r2SCAN molecular dynamics predicts that the recoil ejection of OH from the surface of amorphous SiO2 with 2.1 OSiMe3 and 2.1 OH per nm² (kick along the outward normal to the group OH as a whole, which has 1 O-Si bond to the surface and whose O lies 4.09 Å below the highest atom, 1.45 nm² cell at 0 K, one trajectory after a recoil of 8.33 eV) (remark: may be off, as the trajectory didn't conserve energy well; a learned potential made the glass) has a change in OH height from 0 to 5.64 fs of 0.54 Å, a change in OH height from 0 to 11.57 fs of 1.03 Å, a change in OH height from 0 to 19 fs of 1.55 Å, a change in OH height from 0 to 27.68 fs of 2.01 Å, a change in OH height from 0 to 42.63 fs of 2.54 Å and a change in OH height from 0 to 68.13 fs of 3.01 Å.